Simulation summary

| Crystal | System | Method | Remark | O 1s BE shift (initial state only) vs. mean O BE of the defect-free film [eV] | Initial-state O 1s core-level binding energy shift relative to the same atom in the defect-free structure [eV] |
|---|---|---|---|---|---|
| non-crystalline In–Ga–Zn oxide with [In]:[Ga]:[Zn] = 1:2:1 | O atom (bonded to 3 In and 1 Zn; 3.13 Å from the defect) at an O vacancy with one H 3.3 Å away (charge -1; as H on metal; the missing O was bonded to 2 Ga and 1 Zn; the metals nearest to the vacant site are In at 1.5 Å, Ga at 1.8 Å, Zn at 2.1 Å, In at 3.2 Å and Ga at 3.3 Å) | DFT (r2SCAN) | not checked against measurements; a learned potential made the glass; metals trap two of the electrons, and in HSE06 such forms are almost never as stable as charge +1; without the cell's charged background, about 0.2 eV higher per unit of positive charge; with the core hole its sign may differ | -0.37 | -0.24 |